First-principles data

K2Ba3SrCa2 (space group R3m, rhombohedral) was studied in LDA (remark: doubtful: it includes the strain energy of another functional's geometry), where its energy of mixing from K2Ba3Sr3 and K2Ba3Ca3 in the R3m structure equals -4.153 meV/atom.